Calculated properties

CoSi2 (fluorite, C1), Σ11 (113)[1-10] symmetric tilt GB, Mn on Si site, substituting for Si 2.4 Å from the boundary plane, one solute atom per 0.94 nm² by DFT-r2SCAN (remark: not checked against measurements) -> E_seg relative to a substitutional site in bulk CoSi2 (negative if bound) -0.51 eV